DFT results

PBE0-D3(BJ)//ωB97X-D3(BJ) gives gaseous FeOBr (name: bromooxoiron) (remark: not checked against measurements; the double hybrid and the other functionals disagree) an adiabatic ionization energy of 10.13 eV.
RPBE//r²SCAN+rVV10 predicts that the reaction H(surface) + HBr(g) → Br(surface) + H2(g) on Si0.5Ge0.5(100)-(2×1), with one H on each dimer atom, after replacing 3.3 H per nm² by Br (1.23 nm² cell) (remark: r2SCAN+rVV10 missed its lab check on metals; one random arrangement of the alloy) has a mean ΔE_rxn from zero up to this coverage of -0.70 eV and an interval-averaged reaction energy (coverage from 1.6/nm² to the current coverage) of -0.69 eV.
rev-vdW-DF2 gives C adlayer on the Rh(211) surface (cell cross-section 1.07 nm^2) (remark: a forced packing, past saturation) an adlayer formation energy per adsorbate at 16.9/nm², with gaseous CH₄ and H₂ as reference states of 3.01 eV.
r²SCAN+rVV10 gives the band of the antisymmetric C-H stretch of CH3 bonded to N (the 2nd highest in wavenumber of 3 such; 4 modes per cell) at the reacting site after the step O-H* + Hf(NEtMe)4 → O-Hf(NEtMe)3* + HNEtMe on SiO₂(101) (α-cristobalite, 4.9 single silanols/nm²) (supercell cross-section 1.6 nm²) (remark: the product may have lower forms) a bond length averaged over the stretching bonds of 1.098 Å and an interatomic force constant along the bond axis, from the Cartesian Hessian of 28.4 eV/Å².
r²SCAN-D4//ωB97X-D3(BJ) predicts that gaseous W(C6H6)(CO)3 (name: (benzene)tricarbonyltungsten) (remark: not checked against measurements) has a first vertical ionization energy of 7.51 eV, an adiabatic ionization energy of 7.41 eV, an electron affinity E(optimized neutral) − E(optimized anion) of 0.62 eV and a vertical photodetachment energy of the anion of 1.10 eV.
HSE06 hybrid DFT predicts that a Ru interstitial defect in tetragonal BaTiO₃ (remark: the perfect host is probably unstable at 0 K; a lower state may be missing; less sure for a partly filled d or f shell; the host's gap is unsure; this method missed its lab check) has an E(+/0) - E_VBM of 3.02 eV and an E_CBM - E(+/0) of 0.35 eV.
ωB97M(2) with measured sublimation enthalpies and rev-vdW-DF2's formation energy of the solid predicts that the reaction 3 Ir(EtCp)(cod)(g) + 10 SiH3Cl(g) → Ir3Si5(s) + 3 cyclo[C(CHCH3)CHCHCHCH](g) + 3 CHCCCH(g) + 5 SiCl2(g) + 6 C2H2(g) + 51/2 H2(g) (cod: 1,5-cyclooctadiene) (remark: the same calculation in ωB97M-V missed its lab check) has a ΔH_rxn(298 K) of 34.50 eV.
scalar-relativistic r²SCAN gives the rhodium–tungsten neutral-atom pair in isolation (lowest of the calculated electronic states) a splitting between the two lowest-energy electron configurations found (R = 1.5 Å) of 0.84 eV, a splitting between the two lowest-energy electron configurations found (R = 1.6 Å) of 0.87 eV, a splitting between the two lowest-energy electron configurations found (R = 1.8 Å) of 0.75 eV and a splitting between the two lowest-energy electron configurations found (R = 2 Å) of 0.28 eV.
r²SCAN+rVV10 gives Er-doped tetragonal (P42/nmc) Hf₀.₅Zr₀.₅O₂ with Er on 12.5% of cation sites and compensating vacancies on 3.12% of O sites (zero stress, one Hf₁₄Zr₁₄Er₄O₆₂ special quasirandom structure (SQS)) (remark: not checked against measurements) a polycrystalline bulk modulus in the Hill approximation of 202 GPa and a polycrystalline shear modulus in the Hill approximation of 58 GPa.
PBEsol on HSE06 geometries predicts that the complex formed by a Ga vacancy and a F interstitial defect in hexagonal GaN (charge -1, spin 1/2, about C1 symmetry, nucleus: Ga with 4 N at 1.91 to 1.96 Å, 1.91 Å from the atom with the most spin) (remark: the isotropic part lacks core polarization) has a Fermi contact term for ⁶⁹Ga of -74.7 MHz and a ⁶⁹Ga anisotropic hyperfine parameter b (A∥ = a + 2b) of 1.15 MHz.
B2GP-PLYP-D3(BJ)//ωB97X-D3(BJ) predicts that the gas-phase dissociative electron attachment e⁻ + Mo(NtBu)(NH2) → Mo(NH2) + NtBu⁻ (remark: not checked against measurements; a structure keeps a stray imaginary mode) has a 0 K thermochemical limit for the reaction of 4.77 eV.
r²SCAN+SOC predicts that ZrBe₅ (space group No. 191) (after r2SCAN structural relaxation) has an average carrier speed at the Fermi level of 5.10 ×10⁵ m/s.
r2SCAN meta-GGA predicts that the complex formed by N incorporated on the O sublattice and an O vacancy in corundum (Al₂O₃) (most stable configuration on the diffusion path) (remark: a rival form or path lies close; a doubtful electronic state; not checked against measurements) has a trace of the relaxation volume tensor for q = -1, E_F at the VBM of 1.7 Å³ and an Ω_rel for q = -1 with E_F at the conduction-band minimum of -6.2 Å³.
r2SCAN meta-GGA predicts that Mn on N's site in TiN (space group Fm-3m) (remark: not checked against measurements) has a solution energy of Mn relative to bulk Mn and N₂ of 8.20 eV.
ωB97M-V//ωB97X-D3(BJ) gives gaseous GeMe(NH2)2 (name: diamido(methyl)germanium) a positive-ion energy change on relaxing from the neutral's geometry of -1.25 eV and an anion relaxation energy (E_relaxed − E_neutral geometry) of -0.75 eV.
ωB97M-V/SMD//B3LYP-D4 gives the aqueous cleavage of the Si-Sn bond of SiH2(OH)-SnH3 (a cluster model of SiGeSn) by OH⁻ (3 further explicit waters, etchant at 1 mol/L, an alternative to the lowest path found, direct path with no adduct) (remark: this method missed its lab check) an activation free energy at 25 °C (largest rise from the reactants or any earlier minimum) of 57.6 kJ mol⁻¹.